First-principles data

With r²SCAN, we obtain for alane (AlH3) (Cmcm) an energy cost of H2 loss of 0.17 eV per molecule and a relative mass loss Δm/m0 for the first H2 release step of 10.08 %.